Computed values

Formula, Method, Remark, n-type Schottky barrier height [eV], p-type Schottky barrier height [eV]
TiPdGe contact on Ga2AsP (001), r2SCAN with HSE06 band edges, this method failed its lab check, 0.90, 0.91
ZrRu2 contact on In2AsP (110), r2SCAN with HSE06 band edges, this method failed its lab check, -0.04, 0.79